Computed values

B8 BaO, -1% biaxial strain in the (0001) plane
functional: r2SCAN
average volume per atom: 20.2 Å³ per atom